At the HSE06+D3(BJ)//r²SCAN+rVV10 level, a 4-atom Mg cluster on β-Si3N4(10-10) with 4.5 NH2 and 4.5 NH per nm² (unreacted with the surface) (remark: the same calculation in r2SCAN+rVV10 missed its lab check; may include a change of the surface itself; the flat form isn't level) shows an energy of the heaped or upright form relative to the flat-lying form of -0.34 eV.